Calculated properties

At the PBEsol+DMFT level, Ta2WV3C6 (C2/m) shows a largest paramagnetic-state d-shell local moment at long times of 0.181 μB and a max. d-shell μ_inst of 1.764 μB.

According to r²SCAN, Co7 Ir1 Ni2 (C2/m, no. 12) has a V/N of 11.2 A^3/atom.

According to HSE06, a (110)-oriented surface of ordered Hf0.25Zr0.25Ti0.5N (P4mm, no. 99) (film thickness 11.0 Å) (remark: doubtful: it includes the strain energy of another functional's geometry) has a surface energy of 1.33 J/m2.

At the PBEsol level, a (11-20)-oriented surface of Ba1 Ga4 Ir2 Pd1 (R-3m, no. 166) (film thickness 8.5 Å) shows a surface energy of 1.18 J/m2.

According to SevenNet-l3i5 (machine-learned potential), neutral interstitial arsenic in As1 Mo1 P3 Ta3 (Amm2, no. 38) (pure-element reservoirs, 24-atom supercell) has a formation energy of 5.55 eV.

At the r²SCAN level, the (100) surface of Y4Ru3Ni (I4/mmm) (9.5 Å film) shows a surface energy of 1.61 J/m2.

According to HSE06, the (001) surface of Pt2GeSn (Pmmn) (13.7 Å film) (remark: doubtful: it includes the strain energy of another functional's geometry) has a surface energy of 0.90 J/m2.

At the HSE06 level, a neutral hydrogen interstitial defect in Ca1 Cu7 O12 (Im-3, no. 204) (pure-element reservoirs, 40-atom supercell) (remark: doubtful: it includes the strain energy of another functional's geometry) shows a formation energy of -1.27 eV.

According to PBEsol, zirconium substituting for titanium (14-fold site) in Mn1 Rh2 Ti3 (P4/mmm, no. 123) (site fraction 1/12) has an energy of substitution of 0.53 eV.

At the HISS level, a (11-20)-oriented surface of Lu2 Te3 (R-3, no. 148) (film thickness 14.6 Å) shows a computed direct gap E_g,dir of 2.045 eV.

At the OFR2 level, calcium substituting for zinc (site 2 of 2) in 4H-ZnS (site fraction 1/16) shows a computed largest energy gap near the Fermi level of 2.171 eV and a computed occupied-unoccupied gap of 2.171 eV. Experiment gives undoped ZnS (4H, P63mc) a band gap of 3.85 eV.

At the PBEsol level, Y2Sn3Sb (I41/amd) shows a density of electronic states g(E) within roughly 0.4 eV on either side of the Fermi level of 0.386 states/eV per atom.

At the PBEsol level, a neutral antimony-on-scandium antisite defect in Ag2 Sb1 Sc1 (P4/mmm, no. 123) (supercell size: 32 atoms) shows a density of electronic states g(E) within roughly 0.4 eV on either side of the Fermi level of 0.357 states/eV per atom.

At the HSE06 level, the (11-20) surface of Mg2YCu2Ge2 (R-3m) (10.5 Å film) (remark: doubtful) shows a workfunction of 3.99 eV.

At the HSE06 level, arsenic substituting for nitrogen in C6 Cd2 N6 Ru1 (P-31m, no. 162) (site fraction 1/18) shows a cell length a of 6.547 Å, a unit-cell edge length c of 6.564 Å, an average nearest-neighbor distance at the doped site of 1.716 Å and a lattice volume change on a per-atom basis of 3.687 %.

According to PET-OMAD-S (machine-learned potential), a (100)-oriented surface of ordered PbS0.75Se0.25 (Pmmn, no. 59) (film thickness 6.3 Å) has a surface energy of 0.66 J/m2.

According to GFN1-xTB (tight binding), bismuth substituting for sulfur (site 7 of 7) in S7 Se1 Sn1 W3 (P3m1, no. 156) (site fraction 1/21) (remark: doubtful: it relaxed to a cell whose proportions differ from the given one's by over 8%) has a density of electronic states g(E) within roughly 0.4 eV on either side of the Fermi level of 0.171 states/eV per atom.

According to r²SCAN, ruthenium substituting for iridium (next to 8 Ir and 4 Ni) in Ir3 Ni4 (I4/mmm, no. 139) (site fraction 1/15) has a cell length a of 2.667 Å, a unit-cell edge length c of 23.89 Å, an avg. dopant–NN distance (12 neighbors) of 2.627 Å and a lattice volume change on a per-atom basis of -0.153 %.

According to LDA, Al1 Y4 Zn3 (R-3m, no. 166) has a density of electronic states g(E) within roughly 0.2 eV on either side of the Fermi level of 0.942 states/eV per atom.

At the PBEsol level, MgCuSb (Pnma) shows a density of electronic states g(E) within roughly 0.4 eV on either side of the Fermi level of 0.150 states/eV per atom.

At the r²SCAN+SOC level, a neutral gallium vacancy (next to 1 N) in As4 Ga5 N1 (Imm2, no. 44) (pure-element reservoirs, 30-atom supercell) (remark: doubtful: it includes the strain energy of another functional's geometry) shows a formation energy of 3.48 eV.

At the PBEsol level, In substituting for Al (site 1 of 3) in MgAl6HfN8 (C2/m) (1 in 12) shows a computed largest energy gap near the Fermi level of 1.440 eV and a computed occupied-unoccupied gap of 1.440 eV.

At the M11 level, Bi substituting for Te in SbTeBr (C2/m) (1 in 12) (remark: doubtful) shows a total magnetic moment per cell of 0.000 μB and a largest atomic spin magnetic moment of 0.000 μB.

At the PBEsol level, a neutral indium-on-rhodium antisite defect in In1 Rh1 Sr1 Zn1 (R3m, no. 160) (supercell size: 32 atoms) (remark: doubtful: the average over energy may be far from the value at the Fermi level itself, and can even change the other way) shows a density of electronic states g(E) within roughly 0.4 eV on either side of the Fermi level of 0.567 states/eV per atom.

At the MACE-MPA-0 (machine-learned potential) level, Al5 Cu1 Ni4 (P4/mmm, no. 123) shows a lowest zone-center optical phonon frequency (negative if imaginary) of 88.92 1/cm.

At the r²SCAN level, ordered Hf0.5Ti0.5Zr4In (C2/m, no. 12) shows a polycrystalline transverse sound velocity of 2.333 km s⁻¹ and a θ_D from the mean sound velocity of 276.6 K.

According to r²SCAN, Ag1 Au1 Ba2 Mg4 Si2 (Amm2, no. 38) has a V/N of 24.8 A^3/atom.

According to r²SCAN+D3(BJ)-ATM, a neutral titanium vacancy (site 2 of 3) in In6 Ti5 (Immm, no. 71) (supercell size: 33 atoms) has a density of electronic states g(E) within roughly 0.4 eV on either side of the Fermi level of 0.739 states/eV per atom.

At the r²SCAN+D3(BJ) level, lithium substituting for magnesium in I4 Mg1 V1 (R-3m, no. 166) (site fraction 1/4) shows a cell length a of 4.098 Å, a unit-cell edge length c of 40.29 Å, an avg. dopant–NN distance (6 neighbors) of 2.918 Å and a lattice volume change on a per-atom basis of -2.442 %.

According to PBEsol, As1 Mg1 Pt1 (F-43m, no. 216) has a density of electronic states g(E) within roughly 0.4 eV on either side of the Fermi level of 0.427 states/eV per atom.

According to LDA, the (100) surface of TiAu4 (I4/m) (12.9 Å film) (remark: doubtful: it includes the strain energy of another functional's geometry) has a surface energy of 2.04 J/m2.

At the r²SCAN level, a (11-20)-oriented surface of ordered Mg0.5Cd0.5S0.5Se0.5 (P3m1, no. 156) (film thickness 8.3 Å) shows an IP of 6.49 eV.